r²SCAN gives a neutral In-on-Bi antisite defect in In2SbBi (No. 122) (32-atom cell) an average outward relaxation of the first-neighbor shell around the defect of -0.047 Å and a max. displacement of host atoms of 0.075 Å.